layered hexagonal (held flat) ZnO with Na on 8.33% of the cation sites and In on 8.33% of the cation sites, stress-free, one quasi-random Zn40Na4In4O48 cell
functional: r2SCAN+rVV10
mean atomic charge of Zn from Bader analysis: 1.30 e
mean atomic charge of Na from Bader analysis: 0.85 e
mean atomic charge of In from Bader analysis: 1.88 e
mean atomic charge of O from Bader analysis: -1.31 e

ZnO with 8.33% cation-site Ca doping in the layered-hexagonal (h-BN-type) phase, layers held planar, ε_xx = ε_yy = -2% referred to the wurtzite phase's (0001) plane, one SQS realization, Zn44Ca4O48
functional: r2SCAN+rVV10
mean atomic charge of Zn from Bader analysis: 1.27 e
mean atomic charge of Ca from Bader analysis: 1.54 e
mean atomic charge of O from Bader analysis: -1.29 e

layered hexagonal (held flat) ZnO with Sn on 2.08% of the cation sites and compensating vacancies on 2.08% of the cation sites, stress-free, one quasi-random Zn46SnO48 cell
functional: r2SCAN+rVV10
mean atomic charge of Zn from Bader analysis: 1.31 e
mean atomic charge of Sn from Bader analysis: 2.47 e
mean atomic charge of O from Bader analysis: -1.31 e

rock-salt ZnO co-doped with 25 at.% Na and 25 at.% In (cation basis), no applied stress, one SQS realization with cell contents Zn24Na12In12O48
functional: r2SCAN+rVV10
mean atomic charge of Zn from Bader analysis: 1.30 e
mean atomic charge of In from Bader analysis: 1.90 e
mean atomic charge of Na from Bader analysis: 0.86 e
mean atomic charge of O from Bader analysis: -1.34 e